Simulation summary

## MoZr₂Li (space group #123)
GGA-PBEsol results
remark: doubtful: it relaxed to a cell whose proportions differ from the given one's by over 8%
calculated Eg: 0.00 eV

## Hg₄MgS₃Te₂ (space group #160)
r²SCAN results
calculated Eg: 0.00 eV

## RuGe2 (space group P4/mmm)
HSE results
calculated Eg: 0.00 eV

## GaMnCuS₃ (space group #1), spins up-up-down-down
HSE results
calculated Eg: 1.78 eV